First-principles data

Crystal; Space group; System; Method; Remark; Conduction band minimum below the vacuum level [eV]
K2CdSnS4; C2; (100) surface, 14.2 Å film; PBEsol; -; 3.89
stannite Cu2CdSiTe4; I-42m; (100) surface, 9.1 Å film; r2SCAN; doubtful: the cells may differ in a second way, such as a distortion that only some of them made, so their differences needn't come from the stated change; 4.58